Compound, Space group, System, Method, Surface energy [J/m²]
monoclinic Fe3Ni7, C2/m, "(110) surface plane, 13.4 Å film", PET-OMat-S (machine-learned potential), 2.52
L12 MnPt3, Pm-3m, "(311) surface plane, 5.8 Å film", GGA-PBEsol, 2.41